Calculated properties

| crystal | space group | system | method | result | measured |
|---|---|---|---|---|---|
| Co2WSi3 | P-4m2 | +1.6% biaxial strain in the (001) plane | r²SCANh | calculated VBM–CBM gap 0.9 eV | - |
| In3Sn4 | C2/m, #12 | - | OFR2 | calculated VBM–CBM gap 0.0 eV | - |
| ScCo2Sn | P4/mmm, #123 | P4/mmm chemical order, 67% hetero-pairs | r2SCAN | net magnetization 0.3 μB/atom | ScCo2Sn (Fm-3m): saturation moment per atom 0.255 μB (at 4.2 or 5 K) |
| MgAl2GeO6 | P-3m1, #164 | -2.4% (0001) biaxial strain | QSGW | calculated VBM–CBM gap 4.7 eV | - |